Computed values

rhodium cadmium zinc antimonide Rh8CdZn7Sb8 (Immm), (101) facet; r²SCAN+rVV10; specific surface energy: 1.12 J m-2
ordered Hg0.0625Zn0.9375 (P-6m2); r²SCAN+rVV10; net spin moment: 0.00 μ_B/atom
ordered W0.75Mo0.25 (331) (Fm-3m); r2SCAN meta-GGA; specific surface energy: 3.63 J m-2
anti-CdI2-type dititanium monoxide; DFT-LDA; formation energy from the elements: -2.09 eV atom⁻¹